First-principles data

amorphous Ga2O3, Ga atom (bonded to 4 O; 2.43 Å from the defect) at an O vacancy holding two H (charge +2; as one H on metal and a hydroxyl; the missing O was bonded to 3 Ga; nearest metals Ga at 1.8 Å, Ga at 1.9 Å, Ga at 2.4 Å, Ga at 3.1 Å and Ga at 3.5 Å) / r2SCAN meta-GGA (remark: not checked against measurements; a learned potential made the glass; without the cell's charged background, about 0.2 eV higher per unit of positive charge; with the core hole its sign may differ) / initial-state ΔBE(Ga 1s) vs. the Ga mean in the defect-free film -0.11 eV / initial-state chemical shift of the Ga 1s XPS binding energy from the same atom's defect-free value 0.05 eV
bare Si0.5Ge0.5(100), with buckled dimers (p(2×2)), reaction SiH2Cl2 → SiH2Cl* + Cl*, 1.22 nm² cell / r²SCAN+rVV10 (remark: one random arrangement of the alloy) / d_TS(Si–Ge) of the bond formed in the reaction 2.97 Å / d_TS(Cl–Si) of the bond formed in the reaction 2.43 Å / Si–Cl separation at the saddle point for the bond that breaks 2.21 Å / lower bound for the imaginary normal-mode frequency of the first-order saddle point 96 cm⁻¹ / zero-point correction to the TS energy referenced to the separated reactants 0.01 eV
Al (Fm-3m, No. 225), step running along the [010] direction on the (100) facet, unreconstructed monatomic step, vicinal (501) surface, terrace width 10.0 Å, averaged over Al atoms with coordination number 8 (cutoff 3.41 Å) / GGA-PBEsol / z − z_bulk (z along the outward normal of the vicinal surface) 0.02 Å / average relative bond-length change Δd/d_bulk 0.1 %
the gas-phase reaction SnCl3(OH) → SnCl3 + OH / PBE0-D3(BJ) / d_reactant(Sn-O), leaving ligand 1.935 Å / total Wiberg-Mayer bond order to the dissociating ligand 0.76 / relaxed force constant of the dissociating bond 361 N/m / sum of Bader atomic charges over the leaving ligand in the reactant -0.58 e / electronic bond dissociation energy without fragment relaxation 352 kJ/mol
a-SiO2 (4.1 OH/nm²), surface O atom (bonded to Si, and to C of the adsorbate; 2.1 Å below the adsorbate-free surface's top heavy atom) beside reacted acetone (inserted into a surface Si-O bond), surface coverage 0.69 nm⁻² / r²SCAN on r²SCAN+rVV10 geometries (remark: one small patch, and a learned potential made the glass; the surface is metastable, as it has a lower form; other products may be lower) / ground-state Bader charge of O -1.41 e / final-state Bader charge of O, including the core-hole charge -0.80 e
an isolated pair of neutral C and Ta atoms, lowest electronic state found, relative to the separate atoms / scalar-relativistic ωB97M-V (remark: not checked against measurements) / E_int at R = 0.2 Å 6994.0 eV / E_int at R = 0.25 Å 4252.1 eV / E_int at R = 0.3 Å 2769.4 eV / E_int at R = 0.35 Å 1870.0 eV / E_int at R = 0.4 Å 1293.3 eV / E_int at R = 0.45 Å 917.1 eV
oxygen vacancy in amorphous mixed In–Ga oxide, metal ratio In:Ga = 3:1, sample #8 (180 atoms), Fermi level at the CBM, relative to ½O2 / HSE06 (relaxed in HSE06) (remark: a learned potential made the glass; not checked against measurements; the highest saddle's energy is only estimated; corrected for the glass's own relaxation) / formation plus migration energy for long-range diffusion, from the lowest-energy site, charge state +2 2.77 eV
amorphous In-Ga-Zn oxide (In:Ga:Zn = 2:1:1), O atom (bonded to 2 Ga and 1 Zn; 3.64 Å from the defect) at an O vacancy (charge +2; the missing O was bonded to 2 In and 1 Zn; nearest metals In at 2.5 Å, In at 2.5 Å, Zn at 2.6 Å, Ga at 2.7 Å and Ga at 3.4 Å) / LAK on r²SCAN geometries (remark: such values missed their lab check; a learned potential made the glass) / ¹⁷O quadrupolar coupling constant C_Q 4.48 MHz
gas-phase dissociative ionization e⁻ + Ta(NtBu)H → TaH + NtBu⁺ (rearranged) + 2 e⁻ / CCSD(T)//ωB97X-D3(BJ) (remark: not checked against measurements; a ground state's spin is unsure; lacks the spin-orbit correction) / 0 K thermochemical threshold energy 12.43 eV
hydrogenated amorphous silicon carbonitride (SiCN:H) with 39% H (modelled as Si36N22C28H54), one CH4 molecule, at one cell's lowest site, centred 2.33 Å from the nearest atom of the undisturbed glass, closest contact H to H 2.15 Å / r²SCAN+rVV10 (remark: not checked against measurements; the glass is a bond-switching model) / ΔE_sol (free gas → dissolved state, negative if exothermic) -0.22 eV / change in zero-point energy on dissolution 0.07 eV
aqueous cleavage of the Si-Si bond of Si(OSiH3)2(SiH3)-SiH3 (a cluster model of silicon under its native oxide) by HF, 3 additional explicit H₂O, etchant at 1 mol L⁻¹, associative reaction path / r²SCAN-D4/SMD//B3LYP-D4 (remark: this method missed its lab check; the change with temperature is unreliable) / log10 of the pseudo-first-order Eyring rate constant per bond in s⁻¹ at 80 °C and 1 mol/L etchant -0.4
anatase TiO2, F in an interstitial position (F(i)), chemical potentials referenced to the elemental phases / rev-vdW-DF2 with HSE06 band edges (remark: a lower state may be missing; the guest may have taken a host atom's site; not checked against measurements) / formation energy with the Fermi level at midgap -0.77 eV / favored charge state for the Fermi level at the gap center 1 e